Calculated properties

Calculations on VMnCAs [P-3m1, #164] with DFT (r2SCAN) yield a shear modulus of elasticity of 97.5 GPa, a Young's modulus of elasticity of 241 GPa, a lateral contraction ratio ν of 0.24, a ρ_calc of 6.76 g/cm3, a K of 154 GPa and a universal anisotropy of 0.27.